Calculated properties

At the HSE level, Li4CdN2 (C2/m) ((0001) in-plane biaxial strain of +2.4%, no out-of-plane cell relaxation) (remark: doubtful) shows an average electron effective mass of 0.57 m₀.
According to HSE, CaCuSb2 (P4/nmm) (remark: doubtful: it includes the strain energy of another functional's geometry) has a heat of formation of -0.54 eV atom⁻¹.